Calculated properties

Ca3MnVO6 (R-3c, rhombohedral) by PBE+U => net magnetic moment μ 0.36 μB/atom
HfSi3C2Ge2 (Cm, monoclinic) by PBE => V/N 15.0 Å3/atom
BiSb3Te6 (Cm, monoclinic) by PBE+D3(BJ) => lattice parameter a 15.22 angstrom, unit cell dimension b 4.256 angstrom, unit cell dimension c 9.693 angstrom, mass density 7.107 g/cm³, mean distance to the closest neighbouring atom 2.915 angstrom, β angle of the conventional unit cell 94.42 °
SnSSe (R3m, rhombohedral) by PBE+D3(BJ) => V/N 22.9 Å3/atom
AgSbSe2 (P3m1, trigonal), at p = 2 GPa by PBEsol => calculated direct gap Eg,dir 0.387 eV
HfZr2TiSi4 (Pmm2), at 6 GPa by WC => density of electronic states g(E) within roughly 0.2 eV on either side of the Fermi level 0.407 states/eV per atom
cubic SrTiO3 (Pm-3m, cubic), -1.5% [111] uniaxial strain by LDA => lattice parameter a 3.852 angstrom, mass density 5.330 g/cm³, mean distance to the closest neighbouring atom 2.082 angstrom, minimum distance from O to its nearest neighbors 1.926 angstrom, distance from oxygen to the furthest atom in its first coordination sphere 1.926 angstrom, mean transverse normal strain 0.390 %; vs measured: unstrained SrTiO3 (Pm-3m): density = 5.123 g/cm³ (298 K); unstrained SrTiO3 (cubic perovskite, Pm-3m): a = 3.9 Å (ceramic, 298 K, powder XRD)
ordered W0.5Mo0.5O3 (P4mm, tetragonal), biaxial ε∥ = -1%, (001) plane by PBE => calculated band gap Eg 0.18 eV
ordered Mg0.5Hg0.5O5 (C2/m, monoclinic) by PBEsol => calculated band gap Eg 0.00 eV
Ga5AlN6 (R3), +1.6% uniaxial strain along [0001] by PBE => V/N 11.7 Å3/atom
PtCu2Al (R-3m) by PBE => formation enthalpy -0.45 eV/atom
Ba2SnPbO6 (P4/mmm, tetragonal), at p = 4 GPa by r2SCAN => V/N 14.6 Å3/atom
TiTa2NbO8 (Cmmm, orthorhombic) by PET-OMat-S (machine-learned potential) => G_Hill 87.91 GPa, modulus of elasticity (Hill average) 231.0 GPa, Voigt-Reuss-Hill Poisson ratio ν_VRH 0.314, longitudinal acoustic velocity (polycrystalline average) 6.627 km/s, polycrystalline transverse sound velocity 3.454 km/s, θD from elastic constants 504.8 K
NbP (Pnma, orthorhombic) by LDA => density of electronic states g(E) within roughly 0.2 eV on either side of the Fermi level 0.381 states/eV per atom
Pb2SbNbO6 (Pmm2) by PBEsol => formation enthalpy -1.70 eV/atom
CsReS4 (I4_1/amd, tetragonal) by MACE-MPA-0+D3(BJ) (machine-learned potential) => G_Hill 8.28 GPa, modulus of elasticity (Hill average) 21.77 GPa, second-order elastic constant C11 31.04 GPa, second-order elastic constant C12 9.95 GPa, second-order elastic constant C13 14.22 GPa, second-order elastic constant C33 40.80 GPa
half-Heusler ZrCoSb (F-43m), on the lattice of ZrCoBi by HSE06 => calculated band gap Eg 1.49 eV
Al2AsBi (P3m1), on the lattice of Al2AsSb by LDA => second-order elastic constant C44 21.55 GPa, Voigt-Reuss-Hill Poisson ratio ν_VRH 0.326, longitudinal acoustic velocity (polycrystalline average) 4.310 km/s, polycrystalline transverse sound velocity 2.190 km/s, θD from elastic constants 248.2 K
SnMoS4 (P3m1) by rev-vdW-DF2 => density of electronic states g(E) within roughly 0.2 eV on either side of the Fermi level 0.239 states/eV per atom
LiNbF3 (R-3, rhombohedral) by MS2 (remark: doubtful: the gap is so narrow that the bands may be crossed or inverted) => calculated direct gap Eg,dir 0.127 eV
ZrSe2, isolated sheet by PBE+SOC => IP 5.34 eV
AlScN2 (P3m1) by vdW-DF2 => electron band mass 0.43 m_e
Mn4N (Pm-3m) by r2SCAN => density of states at the Fermi energy 0.804 states/eV per atom, near-EF spin polarization 36.97 %, largest on-site spin moment 3.412 Bohr magnetons; vs measured: ordered moment = 0.9 μB (for Mn, face-centre Mn site, antiparallel to corner Mn)
ScFeS3 (Pm-3m, cubic) by PBE => density of electronic states g(E) within roughly 0.2 eV on either side of the Fermi level 0.908 states/eV per atom, near-EF spin polarization -68.31 %, largest on-site spin moment 2.189 Bohr magnetons